First-principles data

r2SCAN+rVV10 predicts that a substrate-free ZrO2 film with a thickness of 12 cation layers, cut parallel to the (011) plane of the polar Pca21 crystal (uncapped clean surfaces, c-axis polar, sides named for the polarization inherited from the bulk on cutting) (remark: not checked against measurements; the film left that phase as it relaxed, and what it became depends on the search) has an effective coordination number CN_eff for cation plane 1, starting from the surface with positive polarization charge of 5.6, an effective coordination number CN_eff for cation plane 2, starting from the surface with positive polarization charge of 6.5, an effective coordination number CN_eff for cation plane 3, starting from the surface with positive polarization charge of 6.2, an effective coordination number CN_eff for cation plane 4, starting from the surface with positive polarization charge of 6.4, an effective coordination number CN_eff for cation plane 5, starting from the surface with positive polarization charge of 6.2 and an effective coordination number CN_eff for cation plane 6, starting from the surface with positive polarization charge of 6.3.
r2SCAN+rVV10 gives a free-standing (011) film of 8 cation layers cut from polar orthorhombic (Pca21) HfO2 (polar axis c, bare, faces named by its polarization as cut) (remark: not checked against measurements; the film left that phase as it relaxed, and what it became depends on the search) an effective coordination number CN_eff for cation plane 1, starting from the surface with positive polarization charge of 5.6, an effective coordination number CN_eff for cation plane 2, starting from the surface with positive polarization charge of 6.5, an effective coordination number CN_eff for cation plane 3, starting from the surface with positive polarization charge of 6.3, an effective coordination number CN_eff for cation plane 4, starting from the surface with positive polarization charge of 6.4, an effective coordination number CN_eff for cation plane 5, starting from the surface with positive polarization charge of 6.4 and an effective coordination number CN_eff for cation plane 6, starting from the surface with positive polarization charge of 6.3.
r2SCAN+rVV10 gives a free-standing (001) film of 6 cation layers cut from monoclinic (P21/c) Hf0.5Zr0.5O2 (Hf and Zr in alternate planes, in-plane lattice relaxed, with areas as cut, bare) (remark: not checked against measurements; the film left that phase as it relaxed, and what it became depends on the search) an eff. coordination no., cation layer 1 from the surface, avg. of both faces of 5.1, an eff. coordination no., cation layer 2 from the surface, avg. of both faces of 6.2 and an eff. coordination no., cation layer 3 from the surface, avg. of both faces of 6.5.